carborundum [P6₃mc], Ge on Si's site at the C core of the Frank partial of vacancy type, 4H polytype, b = 1/4[0001], line direction ⟨11-20⟩, fault plane (0001), lowest-energy core found, one defect every 12.3 Å along the line
functional: HSE06 on r2SCAN geometries
remark: the same calculation in r2SCAN missed its lab check in Si; the clean core has a lower form, which was corrected for; the core shifts or is rebuilt, so it depends on the defects' spacing
defect–dislocation interaction energy at defect charge q = 0, with attraction counted as positive: 0.33 eV

the reaction HCHO* → CH2* + O* on Ir(111) precovered with 7.8 CO per nm², 1.03 nm² cell
functional: harmonic transition-state theory on RPBE//rev-vdW-DF2
remark: the layer rearranges into a higher form than its reference, and a lower one may exist; the reactant is unbound in this method, so this means little
log10 of the forward rate coefficient in s⁻¹ at 200 °C: 0.7
log10 of the forward rate coefficient in s⁻¹ at 300 °C: 2.8
log10 of the forward rate coefficient in s⁻¹ at 400 °C: 4.3